DFT results

Ru(CO)$_5$* → Ru(CO)$_4$* + CO* on Ru(0001) with 3.8 CO/nm² preadsorbed, 1.59 nm² of surface per periodic cell by optB88-vdW//rev-vdW-DF2 (remark: the same calculation in rev-vdW-DF2 missed its lab check on clean surfaces' barriers; the saddle is mainly another motion than the bond's breaking; the top lies below the separated reactants or products) => energy of the transition state relative to the gas-phase reactant -4.05 eV, energy of the transition state less that on the clean surface, both relative to the gas 0.26 eV
the reaction Si2Cl6* → 2 SiCl3* on Ni/Si-terminated NiSi(111) precovered with 1.9 dmap per nm², 1.54 nm² cell, dmap: 1-dimethylamino-2-propoxide by RPBE//rev-vdW-DF2 (remark: the layer has a lower arrangement that the search missed; only an estimate, as no saddle converged) => energy of the transition state relative to the gas-phase reactant 2.87 eV
surface reaction Si$_2$H$_6$(ads) → 2 SiH$_3$(ads) on Si-terminated NbSi$_2$(10-12) with 7.8 CH$_3$O per nm² coadsorbed, 1.53 nm² of surface per periodic cell by optB88-vdW//rev-vdW-DF2 (remark: the same calculation in rev-vdW-DF2 missed its lab check on clean surfaces' barriers; the surface itself rearranges; the barrier may be too low, as DFT didn't follow the whole path) => energy of the transition state relative to the gas-phase reactant 2.48 eV
dissociation of adsorbed Si$_3$H$_8$ into adsorbed SiH$_3$SiH$_2$ and SiH$_3$ on the Si-terminated (112) surface of tetragonal WSi$_2$ carrying 8.0 Cl atoms per nm², 1.24 nm² of surface per periodic cell by RPBE//rev-vdW-DF2 (remark: the layer has a lower arrangement that the search missed; the surface itself rearranges; counts from the reactant's rearranged layer; the top may be too high, as its layer is in a higher form than the reactant's; may include a further rebuilding of the surface) => energy of the transition state relative to the gas-phase reactant 3.79 eV, energy of the transition state less that on the clean surface, both relative to the gas 2.78 eV
CH$_3$CH$_2$OH* → CH$_2$CH$_2$OH* + H* on Ir(111) precovered with 1.9 hfac nm⁻², 1.61 nm² cell, hfac: hexafluoroacetylacetonate by optB88-vdW//rev-vdW-DF2 (remark: the same calculation in rev-vdW-DF2 missed its lab check on clean surfaces' barriers; any barrier to entering the layer is left out) => energy of the transition state relative to the gas-phase reactant -0.41 eV
HCl dissociation (HCl* → Cl* + H*) on NiSi$_2$(111), Si terminated, at a Cl precoverage of 5.2 per nm², 1.15 nm² of surface per periodic cell by r2SCAN+rVV10//rev-vdW-DF2 (remark: the same calculation in rev-vdW-DF2 missed its lab check on clean surfaces' barriers; any barrier to entering the layer is left out) => energy of the transition state relative to the gas-phase reactant 0.05 eV
the reaction RhH(PF3)4* → Rh(PF3)4* + H* on Rh(111) precovered with 5.7 NH per nm², 1.57 nm² cell by rev-vdW-DF2 (remark: this method missed its lab check on clean surfaces' barriers; any barrier to entering the layer is left out) => energy of the transition state relative to the gas-phase reactant -0.97 eV
surface reaction CH$_3$CH$_2$OH* → CH$_2$CH$_2$OH* + H* on the (110) face of molybdenum with 1.1 preadsorbed C6H5CH3 per nm², 1.75 nm² of surface per periodic cell by optB88-vdW//rev-vdW-DF2 (remark: the same calculation in rev-vdW-DF2 missed its lab check on clean surfaces' barriers; any barrier to entering the layer is left out) => energy of the transition state relative to the gas-phase reactant -0.10 eV
reaction Ti(CH3CH(CH3)O)4* → Ti(CH3CH(CH3)O)3(CH3C(CH3)O)* + H* on Si-terminated C54-TiSi2(111) precovered with 8.8 Si per nm², 1.82 nm² of surface per periodic cell by RPBE//rev-vdW-DF2 (remark: the barrier may be too high, as the path starts above the reactants' lowest state; the search may have missed a lower arrangement of the layer) => energy of the transition state relative to the gas-phase reactant 1.89 eV
reaction Pt(CH3)3(Cp)* → Pt(CH2)(CH3)2(Cp)* + H* on Si-terminated PtSi(011) (axes b < a < c) precovered with 5.7 I per nm², 1.58 nm² of surface per periodic cell by r2SCAN+rVV10//rev-vdW-DF2 (remark: the same calculation in rev-vdW-DF2 missed its lab check on clean surfaces' barriers) => energy of the transition state relative to the gas-phase reactant 1.99 eV
reaction AlCl3* → AlCl2* + Cl* on Al-terminated γ-TiAl(110) precovered with 6.6 I per nm², 1.37 nm² of surface per periodic cell by r2SCAN+rVV10//rev-vdW-DF2 (remark: the same calculation in rev-vdW-DF2 missed its lab check on clean surfaces' barriers; the barrier may be far too high, as the path may not begin at the reactant's lowest pose; the surface itself rearranges; may include a further rebuilding of the surface; any barrier to entering the layer is left out; the slab's lower magnetic state isn't used) => energy of the transition state relative to the gas-phase reactant 0.07 eV
the reaction NiCl2* → NiCl* + Cl* on Al/Ni-terminated NiAl(110) precovered with 12.8 Al per nm², 0.94 nm² cell by optB88-vdW//rev-vdW-DF2 (remark: the same calculation in rev-vdW-DF2 missed its lab check on clean surfaces' barriers) => energy of the transition state relative to the gas-phase reactant -4.10 eV, energy of the transition state less that on the clean surface, both relative to the gas -1.23 eV
the reaction Ru(chd)(CO)3* → Ru(CO)3* + chd* on Al-terminated RuAl(100) precovered with 1.9 CH3CH(CH2)CH3 per nm², 1.61 nm² cell, chd: 1,3-cyclohexadiene by RPBE//rev-vdW-DF2 (remark: a lower path may have been missed; any barrier to entering the layer is left out; DFT didn't follow the whole path) => energy of the transition state relative to the gas-phase reactant 1.15 eV
the reaction Si2Cl6* → SiCl2SiCl3* + Cl* on Ni-terminated δ-Ni2Si(100) (axes b < a < c) precovered with 13.4 Si per nm², 1.05 nm² cell by RPBE//rev-vdW-DF2 (remark: the saddle is mainly another motion than the bond's breaking) => energy of the transition state relative to the gas-phase reactant 1.28 eV
formation of cyclo[C(CH$_2$CH$_3$)CH$_2$CH$_2$CH$_2$CH$_2$]* and H* from cyclo[CH(CH$_2$CH$_3$)CH$_2$CH$_2$CH$_2$CH$_2$]* on the CoSi$_2$(110) facet with Co/Si termination by RPBE//rev-vdW-DF2 => energy of the transition state relative to the gas-phase reactant 1.80 eV
decomposition of Si$_3$H$_8$* to SiH$_3$SiHSiH$_3$* + H* over silicon-terminated tetragonal MoSi$_2$(112) with preadsorbed iodine (5.6 atoms/nm²), 1.24 nm² of surface per periodic cell by RPBE//rev-vdW-DF2 (remark: the barrier may be far too high, as the path may not begin at the reactant's lowest pose; the surface itself rearranges; the layer rearranges into a higher form than its reference, and a lower one may exist; the search may have missed a lower arrangement of the layer) => energy of the transition state relative to the gas-phase reactant 2.67 eV, energy of the transition state less that on the clean surface, both relative to the gas 1.97 eV
reaction Sc(MeCp)3* → Sc(MeCp)2* + (MeCp)* on Al/Sc-terminated Al3Sc(111) precovered with 3.4 C2H5 per nm², 2.03 nm² of surface per periodic cell by RPBE//rev-vdW-DF2 (remark: the barrier may be too high, as the path starts above the reactants' lowest state; only an estimate, as no saddle converged) => energy of the transition state relative to the gas-phase reactant 3.48 eV